gaseous AsMe2(OiPr)⁻, doublet, anion of: isopropoxydimethylarsine; ωB97X-D3(BJ) (remark: the ion is at best metastable); As-C distance (center to ligand): 1.966 Å; As-O distance: 2.399 Å; C-As-C angle: 96 degrees; smallest C-As-O angle: 81 degrees; largest C-As-O angle: 87 degrees